orthorhombic Y3TiN4 (Cmmm), keeping the Y3ZrN4 lattice by GGA-PBEsol => DOS within ~0.2 eV of EF 0.209 states/eV per atom
KScTe2 (R-3m) by r2SCAN meta-GGA => average high-frequency dielectric constant 7.022, long-wavelength index of refraction (isotropic average) 2.650
tetragonal Pt5Rh (P4/mmm) by GGA-PBEsol => DOS within ~0.2 eV of EF 1.751 states/eV per atom, G_Hill 85.37 GPa, Young's modulus E in the Hill approximation 233.2 GPa, single-crystal elastic constant C11 422.4 GPa, single-crystal elastic constant C12 208.2 GPa, single-crystal elastic constant C13 243.4 GPa
hexagonal Zr3Ir2In3 (P-62m) by DFT-LDA => DOS within ~0.2 eV of EF 0.356 states/eV per atom
tetragonal BaZn2Ge2 (I4/mmm) by r2SCAN meta-GGA => intrinsic resistivity at 300 K 40.0 μΩ cm
monoclinic Sr2GeS4 (P21/m) by r2SCAN meta-GGA (remark: without LO-TO splitting) => maximum zone-center phonon frequency (no LO-TO splitting) 415 cm-1
tetragonal V4PdSi5 (P4/mmm) by r2SCAN meta-GGA => density 5.737 g/cm³, average nearest-neighbour interatomic distance 2.555 Å, unit cell dimension a 3.123 Å, lattice parameter c 13.37 Å, ⟨dNN⟩ (V site, 8-fold coordination) 2.550 Å
GaAl2As2Bi (I-4m2) by M06 => calculated bandgap 1.38 eV
tetragonal CaSnTe2 (P4/mmm) by PET-MAD-S 1.6 (machine-learned potential) => G_Hill 24.59 GPa, Young's modulus E in the Hill approximation 61.59 GPa, single-crystal elastic constant C11 73.35 GPa, single-crystal elastic constant C12 39.48 GPa, single-crystal elastic constant C13 11.29 GPa, single-crystal elastic constant C33 102.8 GPa
trigonal AuPt2 (P-3m1) by r2SCAN meta-GGA => θD from elastic constants 198.7 K
tetragonal SrTiSb (I4/mmm) by GGA-PBEsol => single-crystal elastic constant C33 42.27 GPa, single-crystal elastic constant C44 31.20 GPa, Hill-averaged Poisson ratio 0.230, aggregate compressional wave velocity VP 3.878 km s⁻¹, polycrystalline transverse sound velocity 2.296 km s⁻¹, θD from elastic constants 253.2 K
Sc3AlIr4 (Im-3m) by GGA-PBEsol => aggregate compressional wave velocity VP 5.056 km s⁻¹, polycrystalline transverse sound velocity 2.696 km s⁻¹, θD from elastic constants 359.9 K
MgCdSe2 (P-4m2), -3.6% biaxial strain in the (001) plane, other dimensions held by GGA-PBEsol => calculated direct band gap 1.575 eV
monoclinic InSbS3 (C2/m), +0.5% equibiaxial strain in (100) by v2-sregTM => calculated direct band gap 1.368 eV
monoclinic CaLaPt4 (C2/m) by SG4 => average volume per atom 21.6 A^3/atom
NaBaAgPbSe4 (I-4) by r²SCAN+rVV10 => E_f -0.98 eV/atom
monoclinic Sn5C2Ge3 (Cm) by r2SCAN meta-GGA => calculated bandgap 0.00 eV
BaSr2SiO5 (Fmmm) by DFT-LDA => calculated bandgap 3.21 eV
MgZnO2 (I41/amd), at 2.5 GPa by rigid-ion Morse (force field) => average volume per atom 9.2 A^3/atom
monoclinic Na2TlInBr4 (P2/m) by MACE-MPA-0 (machine-learned potential) (remark: without LO-TO splitting) => maximum zone-center phonon frequency (no LO-TO splitting) 141 cm-1
rhombohedral BaHgS2 (R-3m) by PET-OMat-S (machine-learned potential) => E_f -1.14 eV/atom
rhombohedral Ge2SeTe (R3m), +3% [1-100] uniaxial strain, lateral dimensions fixed by r²SCAN+rVV10 => calculated direct band gap 1.198 eV
orthorhombic TiTaWMo (Cmm2) by GGA-PBEsol => DOS within ~0.2 eV of EF 1.090 states/eV per atom, Fermi velocity averaged over the Fermi surface 3.814 10⁵ m/s, G_Hill 69.08 GPa, Young's modulus E in the Hill approximation 187.8 GPa, Drude plasma energy ħω_p averaged over directions 6.496 eV, direction-averaged ρλ 6.509 10⁻¹⁶ Ω m²
monoclinic LHO (C2/m) by SCAN (remark: doubtful: it includes the strain energy of another functional's geometry) => E_f -3.80 eV/atom
orthorhombic Ga3PN2 (Cmc21) by r2SCAN meta-GGA => calculated bandgap 2.28 eV
triclinic Si3GeN4O2 (P1) by GGA-PBEsol => low-frequency dielectric constant 7.2
Sc2InAl3N6 (P-3m1), +1.6% biaxial strain in the (0001) plane by r2SCAN meta-GGA => strain perpendicular to the (0001) plane -0.552 %
tetragonal Zr4IrGa (I422) by HSE06 hybrid DFT => lowest zone-centre optic mode frequency (negative when imaginary) 15.64 cm-1
Sc2Ga2AlN5 (R3m) by r2SCAN meta-GGA => E_f -1.18 eV/atom
Zr8AgAuIn2 (C2/m) by DFT-LDA => calculated bandgap 0.00 eV
cubic Ba2ZnSbO6 (Fm-3m) by r2SCAN meta-GGA (remark: doubtful) => intrinsic resistivity at 300 K 90.6 μΩ cm
tetragonal Cu2MgGeSe4 (I-4) by HLE17 => calculated bandgap 0.75 eV